compound & case & functional & remark & result \\
\hline
wurtzite GaN with Ca on 16.7% of the cation sites and Si on 16.7% of the cation sites & (0001) film at -2% biaxial strain, one quasi-random Ga32Ca8Si8N48 cell & r2SCAN+rVV10 & not checked against measurements & √(C_33^D/ρ) 7.83 km s⁻¹ \\
amorphous InGaZnO4 of low density (5.24 g/cm³) & O atom (bonded to 2 In, 1 Ga and 1 Zn at 1.83 to 2.54 Å), defect-free, quenched sample 5 & LAK on r2SCAN geometries & such values missed their lab check; a learned potential made the glass; the sign means little, as η is near 1 & oxygen-17 quadrupolar coupling C_Q -1.98 MHz \\